First-principles data

* calcite-type ferric borate, (10$\bar{1}$4) face: r2SCAN+U surface energy 0.86 J/m2
* Ga2GeTe in I-42d, (101) surface: r²SCAN (remark: may be polar) surface energy 0.71 J/m2